Simulation summary

crystal	case	method	remark	length of the new Hf-F bond in the product [Å]
aminated m-HfO₂(001) with 3.8 bridging NH₂ and 3.8 bridging OH per nm²	etch step *Hf + *NH2 + HF(g) + NH3(g) → *Hf-F + NH3(g) + NH3(g) (HF turning NH2 into NH3, with NH3 as the proton's relay), periodic surface cell, 1.06 nm² in area	r2SCAN+rVV10	the surface is metastable, as it has a lower form	1.98